LDA predicts that rhombohedral Ag₄Rh₂HgSi [R3m] has a calculated band gap E_g of 0.00 eV. PBE predicts that tetragonal TaNb₂W₄Al [P4/mmm] (biaxially strained by +1.2% in the (110) plane) has a calculated band gap E_g of 0.00 eV. HSE06 gives SiGe3 [P-4m2] (+1.2% biaxial strain in the (001) plane) a calculated band gap E_g of 0.78 eV. HSE06@PBE gives tetragonal SrBaZr₂O₆ [P4/mmm] a calculated band gap E_g of 5.11 eV. PBE+D3(BJ) gives trigonal AuInSSe [P3m1] a calculated band gap E_g of 0.00 eV. HSE06 predicts that monoclinic CrI₂ [P2₁] (+4.5% biaxial strain in (010), no Poisson relaxation) has a calculated band gap E_g of 2.45 eV. In the lab, Ba0.5Sr0.5TiO3 (alloy, Pm-3m) shows an optical gap of 3.96 eV (film). PBE gives BaSrTi2O6 [Pm] a calculated band gap E_g of 2.17 eV. LDA gives monoclinic MgPt₃N₃F₃ [Pm] (biaxially strained by -1% in the (001) plane) a calculated band gap E_g of 0.00 eV.